Computed values

r2SCAN on HSE06 geometries run on hexagonal lanthanum oxide, Va_O–F_O, charge -1, spin 1, on the O site with 6 La at a mean 2.73 Å and the O site with 4 La at a mean 2.39 Å, about Cs symmetry, nucleus: La with 5 O at 2.31 to 2.84 Å and 1 F at 2.95 Å, 3.81 Å from the atom with the most spin, mean of 2 alike finished: net spin on the atom (in its Voronoi cell) = 0.159 electrons